| formula | space group | system | theory | formation energy per atom [eV atom⁻¹] |
|---|---|---|---|---|
| MgSiAsP | Cc | - | r²SCAN | -0.47 |
| Bi2Te0.333Se2.667 | R-3m | chemically disordered alloy | r2SCAN+rVV10 | -0.41 |